{"formula": "fluorinated monoclinic ZrO2(-111), with 18.0 F per nm²", "case": "reaction Zr* + CH3CN(g) → Zr(CH3CN)* at a top Zr atom (originally bonded to 6 F; already out on the surface, 6.4 Å from its lattice site), in a rebuilt form of the surface, 1.33 nm² cell", "xc": "HSE06-D3(BJ)//r²SCAN+rVV10", "remark": "not checked against measurements; includes a rearrangement of the surface; the surface has many rebuilt forms, and lower ones may exist; the surface is metastable, as it has a lower form", "reaction energy of the ligand's uptake [eV]": -1.42}
{"formula": "AlF3/α-AlF3(01-12) with one AlF3 unit added", "case": "reaction Al(dmae)* + F* + Hdmae(g) → Al(dmae)2* + HF(g) (dmae = 2-dimethylaminoethoxide) at the added Al atom (originally bonded to 5 F), 1.92 nm² cell", "xc": "ωB97M-V//r²SCAN+rVV10", "remark": "not checked against measurements", "reaction energy of the ligand's uptake [eV]": -0.63}
{"formula": "fivefold-coordinated site on CrF3(01-12)", "case": "reaction CrCl2* + F* + HCl(g) → CrCl3* + HF(g) at a top Cr atom (originally bonded to 5 F), 1.27 nm² cell", "xc": "HSE06-D3(BJ)//r²SCAN+rVV10", "remark": "not checked against measurements; a state may be metastable", "reaction energy of the ligand's uptake [eV]": 1.25}
{"formula": "bare bixbyite Y2O3(111) surface", "case": "reaction YCl3* + PEt3(g) → YCl3(PEt3)* at a top Y atom (originally bonded to 5 O), 1.94 nm² cell", "xc": "r²SCAN+rVV10", "remark": "not checked against measurements; a state may be metastable", "reaction energy of the ligand's uptake [eV]": -0.49}
{"formula": "(001)-oriented SnF4 surface", "case": "reaction Sn(C2H5)* + F* + C2H6(g) → Sn(C2H5)2* + HF(g) at a top Sn atom (originally bonded to 6 F), 1.65 nm² cell", "xc": "RPBE//r²SCAN+rVV10", "remark": "not checked against measurements; a state may be metastable", "reaction energy of the ligand's uptake [eV]": 2.32}
{"formula": "(111)-oriented CdF2 surface", "case": "reaction Cd(acac)* + F* + Sn(acac)2(g) → Cd(acac)2* + SnF(acac)(g) at a top Cd atom (originally bonded to 7 F), 1.50 nm² cell", "xc": "HSE06-D3(BJ)//r²SCAN+rVV10", "remark": "not checked against measurements", "reaction energy of the ligand's uptake [eV]": -0.17}
{"formula": "CoCl2(10-14) with one added CoCl2 unit", "case": "reaction CoI* + Cl* + HI(g) → CoI2* + HCl(g) at the added Co atom (originally bonded to 4 Cl), 1.49 nm² cell", "xc": "HSE06-D3(BJ)//r²SCAN+rVV10", "remark": "not checked against measurements", "reaction energy of the ligand's uptake [eV]": -0.34}
{"formula": "(111)-oriented SrF2 surface", "case": "reaction Sr(NMe2)* + F* + Ga(NMe2)3(g) → Sr(NMe2)2* + GaF(NMe2)2(g) at a top Sr atom (originally bonded to 7 F), 1.29 nm² cell", "xc": "ωB97M-V//r²SCAN+rVV10", "remark": "not checked against measurements", "reaction energy of the ligand's uptake [eV]": 1.48}